DFT results

low-density amorphous InGaZnO4 (4.75 g/cm³), In atom (neighbours O at 2.09, 2.13, 2.20, 2.25, 2.30 and 2.44 Å; nearest metal Zn at 2.88 Å; 3.87 Å from the defect) at an O vacancy (charge +1; the missing O was bonded to 1 In and 3 Zn; nearest metals In at 2.1 Å, Zn at 2.1 Å, Zn at 2.4 Å, Zn at 3.0 Å and Zn at 3.1 Å) | LAK on r²SCAN geometries (remark: not checked against measurements; a learned potential made the glass; it may ionize in a larger cell; the isotropic part lacks core polarization; this form is never the stable one in HSE06) | isotropic ¹¹⁵In hyperfine coupling 117 MHz | principal ¹¹⁵In hyperfine value (smallest in size) 116 MHz | principal ¹¹⁵In hyperfine value (middle in size) 117 MHz | principal ¹¹⁵In hyperfine value (largest in size) 118 MHz
a-InGaO (In:Ga = 1:1), In atom (neighbours O at 2.06, 2.11, 2.20, 2.23 and 2.43 Å; nearest metal Ga at 3.08 Å; 2.0 Å from the defect) at an O vacancy (charge +1; the missing O was bonded to 2 In and 1 Ga; nearest metals In at 1.9 Å, In at 2.0 Å, Ga at 2.3 Å, Ga at 3.6 Å and Ga at 3.6 Å) | HSE06 on r²SCAN geometries (remark: not checked against measurements; a learned potential made the glass; this method's Ga and In couplings were 30 to 70% too small in two measured radicals; the isotropic part lacks core polarization; this form is never the stable one in HSE06) | isotropic ¹¹⁵In hyperfine coupling 985 MHz | principal ¹¹⁵In hyperfine value (smallest in size) 945 MHz | principal ¹¹⁵In hyperfine value (middle in size) 946 MHz | principal ¹¹⁵In hyperfine value (largest in size) 1064 MHz
amorphous InGaZnO_x (In/Ga/Zn molar ratio 2/1/3), In atom (neighbours O at 2.08, 2.14, 2.19, 2.21, 2.31 and 2.41 Å; nearest metal Zn at 2.99 Å; 4.99 Å from the defect) at an O vacancy (charge +1; the missing O was bonded to 2 In, 1 Ga and 1 Zn; nearest metals In at 1.9 Å, Zn at 2.2 Å, Ga at 2.3 Å, In at 2.8 Å and Zn at 3.7 Å) | HSE06 on r²SCAN geometries (remark: not checked against measurements; a learned potential made the glass; this method's Ga and In couplings were 30 to 70% too small in two measured radicals; the isotropic part lacks core polarization; this form is never the stable one in HSE06) | isotropic ¹¹⁵In hyperfine coupling 131 MHz | principal ¹¹⁵In hyperfine value (smallest in size) 127 MHz | principal ¹¹⁵In hyperfine value (middle in size) 127 MHz | principal ¹¹⁵In hyperfine value (largest in size) 138 MHz
a-InZnO (In:Zn = 1:1), In atom (neighbours O at 2.21, 2.27, 2.27, 2.29, 2.30, 2.33 and 2.34 Å; nearest metal Zn at 2.93 Å; 4.65 Å from the defect) at an O vacancy (charge +1; the missing O was bonded to 1 In and 3 Zn; nearest metals In at 1.7 Å, Zn at 2.2 Å, Zn at 2.4 Å, Zn at 2.9 Å and Zn at 3.3 Å) | LAK on r²SCAN geometries (remark: not checked against measurements; a learned potential made the glass; it may ionize in a larger cell; the isotropic part lacks core polarization; this form is never the stable one in HSE06) | isotropic ¹¹⁵In hyperfine coupling 55.7 MHz | principal ¹¹⁵In hyperfine value (smallest in size) 54.9 MHz | principal ¹¹⁵In hyperfine value (middle in size) 55.0 MHz | principal ¹¹⁵In hyperfine value (largest in size) 57.2 MHz
amorphous In-Ga-Zn oxide (In:Ga:Zn = 5:1:6), In atom (neighbours O at 2.00, 2.06, 2.09 and 2.13 Å; nearest metal Zn at 3.06 Å; 2.46 Å from the defect) at an O vacancy (charge +1; the missing O was bonded to 3 In and 1 Zn; nearest metals Zn at 1.8 Å, In at 2.3 Å, In at 2.5 Å, In at 2.8 Å and In at 2.9 Å) | HSE06 on r²SCAN geometries (remark: not checked against measurements; a learned potential made the glass; it may ionize in a larger cell; this method's Ga and In couplings were 30 to 70% too small in two measured radicals; the isotropic part lacks core polarization; this form is never the stable one in HSE06) | isotropic ¹¹⁵In hyperfine coupling 110 MHz | principal ¹¹⁵In hyperfine value (smallest in size) 103 MHz | principal ¹¹⁵In hyperfine value (middle in size) 104 MHz | principal ¹¹⁵In hyperfine value (largest in size) 122 MHz
amorphous In-Ga oxide (In:Ga = 2:1), In atom (neighbours O at 2.08, 2.11, 2.14, 2.29 and 2.31 Å; nearest metal In at 3.06 Å; 2.13 Å from the defect) at an O vacancy (charge +1; the missing O was bonded to 4 In; nearest metals In at 1.9 Å, In at 2.1 Å, In at 2.3 Å, In at 2.5 Å and Ga at 3.4 Å) | HSE06 on r²SCAN geometries (remark: not checked against measurements; a learned potential made the glass; it may ionize in a larger cell; this method's Ga and In couplings were 30 to 70% too small in two measured radicals; the isotropic part lacks core polarization; this form is never the stable one in HSE06) | isotropic ¹¹⁵In hyperfine coupling 1012 MHz | principal ¹¹⁵In hyperfine value (smallest in size) 975 MHz | principal ¹¹⁵In hyperfine value (middle in size) 977 MHz | principal ¹¹⁵In hyperfine value (largest in size) 1082 MHz
amorphous InGaZnO_x (In/Ga/Zn molar ratio 2/3/1), In atom (neighbours O at 2.06, 2.10, 2.20, 2.20, 2.45 and 2.48 Å; nearest metal Ga at 3.01 Å; 5.13 Å from the defect) at an O vacancy (charge +1; the missing O was bonded to 1 In and 2 Ga; nearest metals Ga at 1.8 Å, In at 2.3 Å, Ga at 2.6 Å, Ga at 3.4 Å and Ga at 3.8 Å) | LAK on r²SCAN geometries (remark: not checked against measurements; a learned potential made the glass; the isotropic part lacks core polarization; this form is never the stable one in HSE06) | isotropic ¹¹⁵In hyperfine coupling 59.0 MHz | principal ¹¹⁵In hyperfine value (smallest in size) 56.8 MHz | principal ¹¹⁵In hyperfine value (middle in size) 57.1 MHz | principal ¹¹⁵In hyperfine value (largest in size) 63.1 MHz
amorphous InGaZnO_x (In/Ga/Zn molar ratio 1/4/1), In atom (neighbours O at 2.14, 2.15, 2.16, 2.22 and 2.23 Å; nearest metal Ga at 3.00 Å; 4.3 Å from the defect) at an O vacancy (charge +1; the missing O was bonded to 1 In and 2 Ga; nearest metals In at 1.2 Å, Ga at 2.6 Å, Ga at 3.1 Å, Ga at 3.3 Å and Zn at 3.4 Å) | LAK on r²SCAN geometries (remark: not checked against measurements; a learned potential made the glass; the isotropic part lacks core polarization; this form is never the stable one in HSE06) | isotropic ¹¹⁵In hyperfine coupling 55.3 MHz | principal ¹¹⁵In hyperfine value (smallest in size) 54.7 MHz | principal ¹¹⁵In hyperfine value (middle in size) 55.4 MHz | principal ¹¹⁵In hyperfine value (largest in size) 55.8 MHz
amorphous InGaZnO_x (In/Ga/Zn molar ratio 5/1/3), In atom (neighbours O at 2.15, 2.15, 2.23, 2.24 and 2.32 Å; nearest metal Ga at 2.98 Å; 2.12 Å from the defect) with the most spin in its sphere at an O vacancy (charge +1; the missing O was bonded to 2 In and 2 Zn; nearest metals Zn at 1.7 Å, In at 2.1 Å, In at 2.2 Å, Zn at 2.9 Å and Zn at 3.4 Å) | HSE06 on r²SCAN geometries (remark: not checked against measurements; a learned potential made the glass; the structure isn't a minimum in HSE06; it may ionize in a larger cell; this method's Ga and In couplings were 30 to 70% too small in two measured radicals; the isotropic part lacks core polarization; this form is never the stable one in HSE06) | isotropic ¹¹⁵In hyperfine coupling 1602 MHz | principal ¹¹⁵In hyperfine value (smallest in size) 1551 MHz | principal ¹¹⁵In hyperfine value (middle in size) 1557 MHz | principal ¹¹⁵In hyperfine value (largest in size) 1697 MHz
amorphous InGaZnO_x (In/Ga/Zn molar ratio 3/1/1), In atom (neighbours O at 2.07, 2.07, 2.11, 2.16 and 2.23 Å; nearest metal In at 3.21 Å; 4.39 Å from the defect) at an O vacancy holding one H (charge 0; as H on metal; the missing O was bonded to 3 In and 1 Ga; nearest metals Ga at 1.6 Å, In at 2.3 Å, In at 2.5 Å, In at 3.6 Å and Ga at 3.8 Å) | r2SCAN (remark: not checked against measurements; a learned potential made the glass; it may ionize in a larger cell; this method's Ga and In couplings were 30 to 70% too small in two measured radicals; the isotropic part lacks core polarization; this form is never the stable one in HSE06) | isotropic ¹¹⁵In hyperfine coupling 156 MHz | principal ¹¹⁵In hyperfine value (smallest in size) 153 MHz | principal ¹¹⁵In hyperfine value (middle in size) 154 MHz | principal ¹¹⁵In hyperfine value (largest in size) 159 MHz
amorphous In-Ga oxide (In:Ga = 3:1), In atom (neighbours O at 2.08, 2.09, 2.17, 2.17, 2.25 and 2.33 Å; nearest metal Ga at 3.38 Å; 4.96 Å from the defect) at an O vacancy (charge +1; the missing O was bonded to 2 In and 1 Ga; nearest metals Ga at 1.8 Å, In at 2.1 Å, In at 2.7 Å, In at 2.9 Å and In at 3.7 Å) | r2SCAN (remark: not checked against measurements; a learned potential made the glass; this method's Ga and In couplings were 30 to 70% too small in two measured radicals; the isotropic part lacks core polarization; this form is never the stable one in HSE06) | isotropic ¹¹⁵In hyperfine coupling 75.1 MHz | principal ¹¹⁵In hyperfine value (smallest in size) 72.0 MHz | principal ¹¹⁵In hyperfine value (middle in size) 73.1 MHz | principal ¹¹⁵In hyperfine value (largest in size) 80.1 MHz
a-InZnO (In:Zn = 5:1), In atom (neighbours O at 2.05, 2.23, 2.27 and 2.30 Å; nearest metal In at 3.10 Å; 1.74 Å from the defect) with the most spin in its sphere at an O vacancy (charge +1; the missing O was bonded to 3 In and 1 Zn; nearest metals In at 1.7 Å, Zn at 2.4 Å, In at 2.7 Å, In at 2.9 Å and In at 2.9 Å) | HSE06 on r²SCAN geometries (remark: not checked against measurements; a learned potential made the glass; it may ionize in a larger cell; this method's Ga and In couplings were 30 to 70% too small in two measured radicals; the isotropic part lacks core polarization; this form is never the stable one in HSE06) | isotropic ¹¹⁵In hyperfine coupling 4301 MHz | principal ¹¹⁵In hyperfine value (smallest in size) 4244 MHz | principal ¹¹⁵In hyperfine value (middle in size) 4249 MHz | principal ¹¹⁵In hyperfine value (largest in size) 4412 MHz
amorphous InGaZnO_x (In/Ga/Zn molar ratio 4/1/1), In atom (neighbours O at 2.05, 2.10, 2.12, 2.14 and 2.18 Å; nearest metal Zn at 2.99 Å; 2.8 Å from the defect) at interstitial H (charge 0; as H on metal; nearest metals Zn at 2.0 Å, In at 2.2 Å, Zn at 2.6 Å, In at 2.8 Å and In at 3.1 Å) | r2SCAN (remark: a learned potential made the glass; the structure isn't a minimum in HSE06; this method's Ga and In couplings were 30 to 70% too small in two measured radicals; the isotropic part lacks core polarization; this form is never the stable one in HSE06) | isotropic ¹¹⁵In hyperfine coupling -54.9 MHz | principal ¹¹⁵In hyperfine value (smallest in size) -53.1 MHz | principal ¹¹⁵In hyperfine value (middle in size) -55.6 MHz | principal ¹¹⁵In hyperfine value (largest in size) -56.2 MHz
amorphous InGaZnO_x (In/Ga/Zn molar ratio 1/1/4), In atom (neighbours O at 2.13, 2.14, 2.18, 2.25, 2.30 and 2.64 Å; nearest metal Zn at 2.88 Å; 4.76 Å from the defect) at an O vacancy (charge +1; the missing O was bonded to 1 Ga and 2 Zn; nearest metals Zn at 1.8 Å, Ga at 1.9 Å, Zn at 2.3 Å, Zn at 3.5 Å and Zn at 3.6 Å) | LAK on r²SCAN geometries (remark: not checked against measurements; a learned potential made the glass; the isotropic part lacks core polarization; this form is never the stable one in HSE06) | isotropic ¹¹⁵In hyperfine coupling 21.2 MHz | principal ¹¹⁵In hyperfine value (smallest in size) 20.1 MHz | principal ¹¹⁵In hyperfine value (middle in size) 20.4 MHz | principal ¹¹⁵In hyperfine value (largest in size) 23.1 MHz
a-InZnO (In:Zn = 1:2), In atom (neighbours O at 2.13, 2.14, 2.16, 2.24, 2.28 and 2.29 Å; nearest metal Zn at 3.02 Å; 4.77 Å from the defect) at interstitial H (charge 0; as H on metal; nearest metals Zn at 1.7 Å, Zn at 1.8 Å, Zn at 2.5 Å, Zn at 3.1 Å and In at 3.3 Å) | HSE06 on r²SCAN geometries (remark: a learned potential made the glass; the structure isn't a minimum in HSE06; this method's Ga and In couplings were 30 to 70% too small in two measured radicals; the isotropic part lacks core polarization; this form is never the stable one in HSE06) | isotropic ¹¹⁵In hyperfine coupling -60.7 MHz | principal ¹¹⁵In hyperfine value (smallest in size) -58.5 MHz | principal ¹¹⁵In hyperfine value (middle in size) -61.4 MHz | principal ¹¹⁵In hyperfine value (largest in size) -62.2 MHz
amorphous In-Zn oxide (In:Zn = 1:3), In atom (neighbours O at 2.07, 2.07, 2.16, 2.22 and 2.35 Å; nearest metal Zn at 3.16 Å; 4.99 Å from the defect) at an O vacancy (charge +1; the missing O was bonded to 2 In and 2 Zn; nearest metals Zn at 1.8 Å, In at 2.1 Å, Zn at 2.2 Å, In at 2.9 Å and Zn at 3.0 Å) | LAK on r²SCAN geometries (remark: not checked against measurements; a learned potential made the glass; it may ionize in a larger cell; the isotropic part lacks core polarization; this form is never the stable one in HSE06) | isotropic ¹¹⁵In hyperfine coupling 28.0 MHz | principal ¹¹⁵In hyperfine value (smallest in size) 25.5 MHz | principal ¹¹⁵In hyperfine value (middle in size) 25.8 MHz | principal ¹¹⁵In hyperfine value (largest in size) 32.6 MHz
amorphous In-Ga-Zn oxide (In:Ga:Zn = 3:2:1), In atom (neighbours O at 2.09, 2.11, 2.13, 2.17, 2.40 and 2.55 Å; nearest metal Zn at 2.80 Å; 4.37 Å from the defect) at an O vacancy (charge +1; the missing O was bonded to 1 In, 1 Ga and 1 Zn; nearest metals In at 2.2 Å, Ga at 2.5 Å, Zn at 2.6 Å, Zn at 2.7 Å and In at 3.4 Å) | HSE06 on r²SCAN geometries (remark: not checked against measurements; a learned potential made the glass; it may ionize in a larger cell; this method's Ga and In couplings were 30 to 70% too small in two measured radicals; the isotropic part lacks core polarization; this form is never the stable one in HSE06) | isotropic ¹¹⁵In hyperfine coupling 292 MHz | principal ¹¹⁵In hyperfine value (smallest in size) 291 MHz | principal ¹¹⁵In hyperfine value (middle in size) 291 MHz | principal ¹¹⁵In hyperfine value (largest in size) 293 MHz
amorphous InGaZnO_x (In/Ga/Zn molar ratio 2/1/1), In atom (neighbours O at 2.03, 2.11, 2.13 and 2.38 Å; nearest metal In at 3.14 Å; 1.42 Å from the defect) with the most spin in its sphere at an O vacancy (charge +1; the missing O was bonded to 3 In and 1 Zn; nearest metals In at 1.4 Å, In at 2.5 Å, In at 2.6 Å, Zn at 2.6 Å and Zn at 3.6 Å) | r2SCAN (remark: not checked against measurements; a learned potential made the glass; it may ionize in a larger cell; this method's Ga and In couplings were 30 to 70% too small in two measured radicals; the isotropic part lacks core polarization; this form is never the stable one in HSE06) | isotropic ¹¹⁵In hyperfine coupling 3812 MHz | principal ¹¹⁵In hyperfine value (smallest in size) 3762 MHz | principal ¹¹⁵In hyperfine value (middle in size) 3764 MHz | principal ¹¹⁵In hyperfine value (largest in size) 3909 MHz
amorphous InGaZnO_x (In/Ga/Zn molar ratio 1/1/2), In atom (neighbours O at 2.09, 2.11, 2.30 and 2.37 Å; nearest metal Zn at 3.02 Å; 1.94 Å from the defect) with the most spin in its sphere at an O vacancy holding one H (charge 0; as H on metal; the missing O was bonded to 2 In and 2 Zn; nearest metals In at 1.9 Å, Zn at 2.0 Å, Zn at 2.2 Å, In at 2.7 Å and Zn at 3.5 Å) | r2SCAN (remark: not checked against measurements; a learned potential made the glass; this method's Ga and In couplings were 30 to 70% too small in two measured radicals; the isotropic part lacks core polarization; this form is never the stable one in HSE06) | isotropic ¹¹⁵In hyperfine coupling 5841 MHz | principal ¹¹⁵In hyperfine value (smallest in size) 5730 MHz | principal ¹¹⁵In hyperfine value (middle in size) 5733 MHz | principal ¹¹⁵In hyperfine value (largest in size) 6060 MHz